DFT results

NbTa2C2(131) surface in C2/c, no. 15 / r²SCAN / surface energy σ 2.26 J/m²
V2B in I4/m, (130) surface / r²SCAN / surface energy σ 3.84 J/m²
Rb4PbP2Se8 in Ibam, (031) surface / r²SCAN+rVV10 / surface energy σ 0.31 J/m²
Hf6CoBi2 in P-62m, (10-10) surface, no spin / r²SCAN / surface energy σ 1.33 J/m²
KCuO in I4/mmm, (110) surface / r²SCAN / surface energy σ 0.28 J/m²
Bi6Ca5O8Cl12(123) surface in Immm, no. 71 / r²SCAN / surface energy σ 0.53 J/m²
Sr2YNbO6 in P21/c, (111) surface / r²SCAN / surface energy σ 1.18 J/m²
ordered BeTe0.6Se0.4(30-2) surface in C2, no. 5 / r²SCAN+rVV10 / surface energy σ 0.61 J/m²
ZnBa2As2(110) surface in Ibam, no. 72 / r²SCAN / surface energy σ 0.50 J/m²
coesite (silica), (001) face / r²SCAN (remark: may be polar) / surface energy σ 2.22 J/m² [lab value: SiO2 (amorphous, fused silica): mean surface energy = 0.3 J/m² (approximate, solid-vapour)]
Bi2WO6 (bismuth tungstate) in Aea2, no. 41, (110) face / r²SCAN / surface energy σ 0.65 J/m²
Bi2BaO4(60-1) surface in C2/m, no. 12 / r²SCAN / surface energy σ 0.15 J/m²
YKSiS4(001) surface in P21, no. 4 / r²SCAN / surface energy σ 0.18 J/m²
Sr2PbO4 (strontium orthoplumbate) in Pbam, no. 55, (011) face / r²SCAN / surface energy σ 0.97 J/m²
MoV3O6(01-12) surface in R3, no. 146 / r²SCAN / surface energy σ 1.40 J/m²
MnMgPF(112) surface in P4/nmm, no. 129 / r²SCAN (remark: perhaps lowered by a distortion) / surface energy σ 0.80 J/m²